As measured, Cu (Fm-3m) has a bulk modulus of 140 GPa (293 K, soft). At the LDA level, copper shows a bulk modulus of 186 GPa.

According to PBE, Mg2Zn2STe3 in No. 6 has a reciprocal of the direction-averaged inverse hole effective mass of 0.339 mₑ.

At the PET-OMat-S (machine-learned potential) level, RuNiCu2 in No. 8 shows a lowest ω_opt(Γ) (< 0 if imaginary) of 104.8 1/cm.

At the PW91 level, RbBiO3 in No. 221 shows a lowest ω_opt(Γ) (< 0 if imaginary) of 103.4 1/cm.

Measurements on unstrained SiC (phase not stated) find a hole mass of 1 m_e (mean value). At the PBE+D3(BJ) level, 21R-silicon carbide in No. 160 (-0.75% uniaxial strain parallel to [0001]) shows a reciprocal of the direction-averaged inverse hole effective mass of 0.643 mₑ.

According to PBEsol, CsInSn2O6 in No. 123 (remark: doubtful: it includes the strain energy of another functional's geometry) has an enthalpy of formation of -1.38 eV per atom.

According to r2SCAN, CoCr3O7 in No. 148 has a total magnetic moment per atom of 0.27 μB per atom.

At the PBEsol level, GeSiCSn in Cm shows a N(E) within ~0.4 eV of EF of 0.187 states/eV per atom.